Compound  Case  Functional  Result
gaseous MoMe(CO)3  name: tricarbonyl(methyl)molybdenum  ωB97X-D3(BJ)  zero-point energy 1.585 eV
gaseous MoSCl4  name: tetrachlorosulfidomolybdenum  ωB97X-D3(BJ)  zero-point energy 0.207 eV; lowest harmonic vibrational wavenumber 64 cm^-1; harmonic wavenumber of the highest-frequency mode 662 cm^-1
gaseous Al(MeCp)Me  name: methyl(methylcyclopentadienyl)aluminium  ωB97X-D3(BJ)  zero-point energy 4.015 eV
gaseous XeF4⁻  doublet, anion of: xenon tetrafluoride  ωB97X-D3(BJ)  zero-point energy 0.139 eV; lowest harmonic vibrational wavenumber 22 cm^-1; harmonic wavenumber of the highest-frequency mode 535 cm^-1